Calculated properties

ensemble Monte Carlo (on r2SCAN's valleys corrected by HSE06) gives GaHg₂AgS₄ (space group Pmn2₁, no. 31) (bands: hse06, direction: slowest, kelvin: 300, field: 100, length: 50) an electron peak velocity v_peak (slowest direction) of 1.84 10⁷ cm/s, a field E at which electron vd reaches 90% of v_peak (slowest direction) of 30 kV/cm, a field at the electrons' peak velocity, in the slowest direction of 39 kV/cm, a drop in electron drift velocity from the peak-velocity field to twice that field, along the slowest direction of 32 %, an electron drift velocity at 100 kV/cm along the slowest direction of 1.05 10⁷ cm/s and an average energy per electron under a 100 kV/cm field along the slowest transport direction of 1.135 eV.